compound	symmetry	system	theory	energy relative to the unstrained cell [meV/atom]	uniaxial stress, positive in tension [GPa]
CaCuO2	P4/mmm	+1% uniaxial strain along [100]	SevenNet-0 (machine-learned potential)	0.680	1.801
β-cristobalite SiO2	No. 122	uniaxial strain ∥ [100]: +3%	non-SCC DFTB (tight binding)	2.420	1.861